Calculated properties

revPBE predicts that SnSi3 (P-4m2) has a lowest optical phonon at the zone centre (negative if imaginary) of 101.2 cm⁻¹.